Computed values

According to r²SCAN+U, K2NiF4-type Pr<sub>2</sub>NiO<sub>4</sub> has a formation energy of -2.93 eV atom⁻¹. According to r²SCAN, BiIn<sub>28</sub>Ga<sub>3</sub>O<sub>48</sub> (P-1) has a formation energy of -1.83 eV atom⁻¹. At the r²SCAN level, strontium trisulfide (Aea2) shows a formation energy of -1.20 eV atom⁻¹. At the r²SCAN+U level, Zn2Mo3O8 (P63mc) shows a formation energy of -1.85 eV atom⁻¹. According to r²SCAN, Cu2CdSnS4 (I-4) has a formation energy of -0.53 eV atom⁻¹. At the r²SCAN level, Ta<sub>4</sub>N<sub>5</sub> (I4/m) shows a formation energy of -1.27 eV atom⁻¹. According to r²SCAN, Ba<sub>2</sub>CdSe<sub>3</sub> (Pnma) has a formation energy of -1.86 eV atom⁻¹. According to r²SCAN, NbAu (P4/nmm) has a formation energy of -0.12 eV atom⁻¹. According to r²SCAN+rVV10, indium oxide (Pnma) has a formation energy of -1.71 eV atom⁻¹. When In2O3 (cubic, Ia-3) is measured, the formation enthalpy is -925.79 kJ/mol (298.15 K). According to r²SCAN, Sc<sub>5</sub>Te<sub>4</sub> (I4/m) has a formation energy of -1.15 eV atom⁻¹. According to r²SCAN, Ge<sub>2</sub>SiO<sub>6</sub> (Ibam) has a formation energy of -2.14 eV atom⁻¹. At the r²SCAN+rVV10 level, Cu2CdSiSe2S2 (C2) shows a formation energy of -0.55 eV atom⁻¹.